First-principles data

crystal; symmetry; system; method; remark; result
wet-etch step in which HF in water breaks the Cd-Te bond of the CdTe cluster model Cd(OH)(H₂O)₂-TeH; -; 3 further explicit waters, etchant at 1 mol/L, a path on which the metal first binds the new group; LC-ωPBE-D3(BJ)/SMD//B3LYP-D4; "this method missed its lab check; the change with temperature is unreliable; the metal has fewer neighbors than in many solids, so may react far more easily than its film; the metal may hold too few waters; ωB97M-V's barriers on metals are below measured ones"; log10 of the pseudo-first-order Eyring rate constant per bond in s⁻¹ at 80 °C and 1 mol/L etchant 2.9
2 Fe atoms clustered on an α-cristobalite SiO₂(101) surface having 4.9 single surface hydroxyls (one OH per Si) per nm²; -; lowest heaped or upright form; r2SCAN+rVV10; -; "min. d(Fe–Fe), intracluster 2.09 Å; shortest distance to a surface O atom 2.13 Å; overall charge state of the cluster from Bader charge analysis 0.21 e; cluster net spin magnetic moment from Hirshfeld analysis 6.1 μ_B; adhesion energy from a single-point free-cluster reference at the supported geometry (positive if bound) 1.15 eV"
AlCTi₂; P6₃/mmc; Sn diffusing by the vacancy mechanism, on Al's site, paired with a vacancy of Al; PBEsol on r2SCAN geometries; the same calculation in r2SCAN missed its lab check; extrinsic diffusion activation energy (fixed vacancy concentration) 0.73 eV
4H-carborundum; -; defect pair of a Sc-for-Si substitution and a Mg-for-Si substitution, 4H polytype, charge 0, spin 3/2, on the hexagonal site of Si and the quasi-cubic site of Si, about Cs symmetry, nucleus: C with 2 Si at 1.82 Å, 1 Mg at 2.08 Å and 1 Sc at 2.10 Å, with the most spin; PBEsol on HSE06 geometries; the ground state is unsure; "isotropic ¹³C hyperfine coupling constant 10.7 MHz; axial component b of the carbon-13 hyperfine tensor (A∥ = a + 2b) 13.3 MHz; spin density integrated over the atom's Voronoi cell 0.494 electrons"
hydroxylated (-111) face of monoclinic-phase HfO₂ bearing 2.3 terminal and 2.3 bridging OH groups per square nanometer; -; "Ru atom (in a molecule with no bond to the surface; bonded to 10 C) of intact adsorbed Ru(EtCp)2, coverage 0.76 per nm²"; PBEsol ΔSCF on r2SCAN+rVV10 geometries; "not checked against measurements; less sure for a transition metal in a compound"; core-level Ru 3d5/2 binding-energy shift (relative to Ru bonded to 10 C in gaseous Ru(EtCp)2) -0.34 eV
zinc-blende gallium(III) arsenide; F-43m; defect pair of a Be-for-Ga substitution and an As-on-Ga antisite defect, charge 0, spin 1/2, about Cs symmetry, nucleus: As with 4 As at 2.52 to 2.58 Å, part of the defect, 2.58 Å from the atom with the most spin; PBEsol on HSE06 geometries; "the isotropic part lacks core polarization; in a test radical the isotropic part was over 25% off the all-electron value"; "Fermi contact hyperfine constant of ⁷⁵As 2312 MHz; ⁷⁵As anisotropic hyperfine constant b (A∥ = a + 2b) 1.35 MHz"
gas-phase dissociation W(CO)5(py)⁺ → W(CO)4(py) + CO⁺; -; py: pyridine; ωB97M-V//ωB97X-D3(BJ); "not checked against measurements; far from the other functionals"; ΔE_diss(0 K) 9.06 eV
Rh(acac)(CO)₂_ad → Rh(CH₃C(O)CHC(CH₂)O)(CO)₂_ad + H_ad on rhodium (211) bearing 7.9 preadsorbed O per nm²; -; 1.78 nm² cell, acac: acetylacetonate; harmonic transition-state theory on rev-vdW-DF2; "this method missed its lab check on clean surfaces' barriers; the surface itself rearranges; the layer rearranges into a higher form than its reference, and a lower one may exist; may be too fast, as any rise to the separated fragments isn't counted"; "log10(k1/s⁻¹), forward step, T = 200 °C 3.3; log10(k1/s⁻¹), forward step, T = 300 °C 4.8; log10(k1/s⁻¹), forward step, T = 400 °C 5.9"
tantalum metal; Im-3m; substitutional Sb on the Ta site at the 1/2⟨111⟩ 71° mixed dislocation, Burgers vector 1/2⟨111⟩, line along ⟨111⟩, glide plane (110), one defect per 8.5 Å of line; GGA-PBEsol; -; "nearest-neighbor distance of Sb in the bulk 2.88 Å; Löwdin charge of Sb in the bulk 0.06 e"
amorphous Ga-Zn mixed oxide with a molar Ga-to-Zn ratio of 5:1; -; Ga atom (bonded to 4 O at 1.84 to 1.88 Å) (the lower in coupling of 2 such), defect-free, quenched sample 3; r2SCAN meta-GGA; "such values missed their lab check; a learned potential made the glass"; "C_Q (e²qQ/h) of ⁷¹Ga -8.3 MHz; EFG tensor asymmetry 0.87"
Al₃Ru₂; I4/mmm; Ar interstitial defect, most stable site, Ar next to 2 Al and 4 Ru, host Al displaced off the lattice sites; r2SCAN meta-GGA; -; "lowest of the three local vibrational mode energies of Ar (host atoms fixed) 31 meV; energy quantum of the second-highest of the three localised argon vibrations with the host held fixed 31 meV; ħω_max of the three Ar modes (fixed host) 35 meV"
amorphous indium gallium zinc oxide with an atomic ratio of In:Ga:Zn = 10:1:1; -; "O atom (bonded to 4 In; 2.90 Å from the defect) at an O vacancy (charge 0; the missing O was bonded to 3 In and 1 Ga; nearest metals Ga at 1.7 Å, In at 1.9 Å, In at 2.4 Å, In at 2.9 Å and In at 3.5 Å)"; r2SCAN meta-GGA; "not checked against measurements; a learned potential made the glass; with the core hole its sign may differ"; "initial-state O 1s core-level shift (CLS) from the mean O binding energy in the defect-free film 0.30 eV; O 1s binding energy shift in the initial-state approximation, relative to the same atom without the defect 0.05 eV"
wurtzite GaN co-doped with Zn (8.33% of cation sites) and Ge (8.33% of cation sites); -; stress-free, one quasi-random Ga40Zn4Ge4N48 cell; HSE06 on r2SCAN+rVV10 geometries; this method missed its lab check; computed energy gap (counting any defect levels) 2.66 eV
Y_Mo–H_ad complex in free-standing monolayer 2H-MoS₂; -; -; HSE06 hybrid DFT; "the same atoms are lower as another defect; such sites, shapes and spins missed their lab check"; "d(Y–S) to the nearest neighbour at q = +1 2.59 Å; net Bader charge of Y in the +1 charge state 1.80 e; d(H–S) to the nearest neighbour at q = +1 1.35 Å; vertical height of H above the outermost atomic layer of the monolayer, charge state +1 1.25 Å; net Bader charge of H in the +1 charge state 0.10 e; d(Y–S) to the nearest neighbour at q = 0 2.57 Å"
isolated H adatom on W(100); -; -; RPBE; not checked against measurements; adatom adsorption energy, E_ads = E(slab+atom) − E(slab) − E(atom) -3.090 eV
gas-phase reaction Ru(CH2CHCHCH2)(C6H5C2H5) + O ⟶ Ru(cyclo[C(CH₂CH₂)CHCHCHCHCH])(CH₂CHCHCH₂) + OH, an abstraction; -; PhEt: ethylbenzene; ωB97M-V//ωB97X-D3(BJ) (ωB97X-V for some structures); -; "κ_Eck at 100 °C for the highest-lying TS 1; κ_Eck at 200 °C for the highest-lying TS 1; κ_Eck at 300 °C for the highest-lying TS 1; κ_Eck at 400 °C for the highest-lying TS 1"
a-GeO₂; -; one triplet O2 molecule, at one cell's lowest site, centred 2.96 Å from the nearest atom of the undisturbed glass, closest contact O to O 2.95 Å, at rest; r2SCAN+rVV10; "a learned potential made the glass; the search can miss sites where the gas takes an electron or reacts"; "QTAIM charge of the molecule -0.02 e; fraction of the gas-phase spin moment remaining localized on the molecule 0.99; internuclear distance of the molecule's bond 1.225 Å; max. atomic displ. (host atoms) 0.05 Å; glass strain energy 0.00 eV"
reaction Hdmap* → dmap* + H* on Al-terminated Ni2Al3(10-11); -; Hdmap: 1-dimethylamino-2-propanol, dmap: 1-dimethylamino-2-propoxide; optB88-vdW//rev-vdW-DF2; the same calculation in rev-vdW-DF2 missed its lab check; "activation energy from the adsorbed reactant 0.18 eV; transition-state energy referenced to the vapour-phase reactant -1.24 eV"
Pt(111) (clean surface); -; ordered monolayer of the phosphonic acid C18H39O3P (R-PO(OH)2 → RPO3* + H2, R = octadecyl), 4.28 molecules per nm², 2 per cell; rev-vdW-DF2; -; "number of gauche defects in the chains 0 per cell; number of adsorbate–surface bonds averaged over the molecules 3 per molecule; average O–Pt bond length (molecule–surface) 2.07 Å"
4H-SiC:Se (P63mc, [Se] = 3.0×10²¹ cm⁻³, 6.25% of C sites); -; periodic array of neutral dopants, site beside 4 Si (hexagonal), at the undoped r2SCAN lattice, site symmetry 3m, no spin-orbit coupling; LAK on r2SCAN geometries; "not checked against measurements; the structure may be peculiar to so small a cell; another form is close in energy, and other methods may prefer it; the conduction band edge is ill-defined"; "doping-induced shift of the fourth-lowest level in the CB-edge splitting 0.341 eV; spectral-weight fraction of the fourth-lowest CBM-derived level 26 %"
wurtzite gallium(III) nitride; -; defect pair of a Si-for-Ga substitution and a Li-for-Ga substitution, in its lowest form at each charge; r2SCAN meta-GGA; "its two charges lie on unlike sites or axes; not checked against measurements"; "ε(+1/0) − Ev 0.02 eV; dε(+1/0)/dP, referenced to the VBM 1 meV/GPa; pressure coefficient of the depth of the (+1/0) charge transition level below the conduction band edge 34 meV/GPa"
(001) surface of α-PbO2-type (Pbcn) TiO2; -; with water at a chemical potential of -1.0 eV from a free molecule's energy at 0 K, lowest termination found; r2SCAN+rVV10; this method missed its lab check; excess surface energy 1.11 J/m^2
the gas-phase protolysis WH(CH3)5 + H2 → WH2(CH3)4 + CH4; -; -; ωB97M-V//ωB97X-D3(BJ); this method missed its lab check on activation energies; enthalpic barrier at 298 K from infinitely separated reactants along the singlet reaction path 27.5 kJ mol⁻¹
amorphous indium gallium zinc oxide with an atomic ratio of In:Ga:Zn = 3:2:1; -; "O atom (bonded to 2 In and 1 Ga; 3.01 Å from the defect) at an O vacancy (charge 0; the missing O was bonded to 1 In and 2 Ga; nearest metals Ga at 1.5 Å, Ga at 1.7 Å, In at 2.7 Å, Ga at 3.3 Å and Zn at 3.6 Å)"; HSE06 on r2SCAN geometries; "such values missed their lab check; a learned potential made the glass"; C_Q(¹⁷O) 4.70 MHz